6H-perovskite Ba3InO9Ru2
functional: HSE
calculated energy gap: 1.57 eV

Fe2P (P-62m)
functional: r²SCAN
single-crystal elastic constant C11: 386 GPa
single-crystal elastic constant C12: 157 GPa
single-crystal elastic constant C13: 153 GPa
single-crystal elastic constant C33: 342 GPa
single-crystal elastic constant C44: 128 GPa

Ba4Sn2O (P21/m)
functional: HSE
calculated band gap with SOC: 0.00 eV

BaSr6Au3 intermetallic (P2_1/m)
functional: r²SCAN
occupation n_5p per Ba atom: 6.0
normalized first moment of the occupied Ba 5p projected density of states about EF: -14.88 eV
occupation n_5d per Au atom: 9.9
normalized first moment of the occupied Au 5d projected density of states about EF: -4.80 eV